Simulation summary

Task: estimate the HISS result for the (001) face of Pt5Ni7 (C2/m) (16.4 Å thick film) (remark: doubtful: the cells may be in different spin or electronic states, so their differences needn't come from the stated change).
Answer: work function 4.74 eV

Task: estimate the GW (G0W0 from r2SCAN) result for a Te-for-Cl substitution (Te_Cl) (site 1 of 2) in KNa2YCl6 (R3) (on 1 of 18 sublattice sites) (remark: doubtful).
Answer: calculated widest gap near the Fermi level 3.062 eV

Task: estimate the PBEsol result for a neutral Ba vacancy (14-fold site) in Ba6Mg7 (R-3m) (26-atom cell).
Answer: density of states within about 0.4 eV of the Fermi level 1.036 states/eV per atom

Q: What does r2SCAN give for a neutral Au vacancy (V_Au) (site 4 of 5) in Au12Ag3Cu (P4/mmm) (32-atom supercell)?
A: The density of states within about 0.4 eV of the Fermi level is 0.284 states/eV per atom.

Q: What does LDA give for MnSnSe4 (C2/m)?
A: The net moment is 0.43 μB/atom.

Q: What does PBEsol give for a Pd-for-Zr substitution (Pd_Zr) (12-fold site) in Zr5Te4 (I4/m) (on 1 of 15 sublattice sites)?
A: The density of states within about 0.4 eV of the Fermi level is 0.607 states/eV per atom.

Q: What does r2SCAN give for a neutral In-on-Ga antisite in InGaAl2N4 (Amm2) (32-atom cell)?
A: The mean outward shift of the defect site's first shell of neighbours is 0.150 Å and the largest shift of a host atom is 0.157 Å.

Q: What does LDA give for gallium orthovanadate (Pnc2) (remark: doubtful: it includes the strain energy of another functional's geometry)?
A: The energy of formation is -2.41 eV/atom.

Task: estimate the HSE06 result for neutral antisite Ac on the Cs sublattice (Ac_Cs) in CsAcS2 (R3m) (28-atom supercell) (remark: doubtful: the moment doesn't fit the electron count, so bands are partly filled on this k-mesh).
Answer: calculated widest gap near the Fermi level 3.009 eV, calculated gap between filled and empty levels 0.000 eV, net spin moment of the cell 1.25 μB and largest spin moment on one atom 0.270 μB

Task: estimate the r2SCAN result for the (110) face of CaZr4Zn5 (P4/mmm) (7.1 Å thick film).
Answer: surface energy 1.49 J/m2

Task: estimate the PBEsol result for a Ni-for-Pt substitution (Ni_Pt) in BaPtP2 (P2/m) (on 1 of 8 sublattice sites).
Answer: density of states within about 0.4 eV of the Fermi level 0.151 states/eV per atom

Q: What does GW (G0W0 from HSE06) give for neutral He in an interstitial position (He_i) in tribarium silicate (P-43m) (36-atom supercell) (remark: doubtful: the cells may differ in a second way, such as a distortion that only some of them made, so their differences needn't come from the stated change)?
A: The calculated widest gap near the Fermi level is 5.082 eV and the calculated gap between filled and empty levels is 5.082 eV.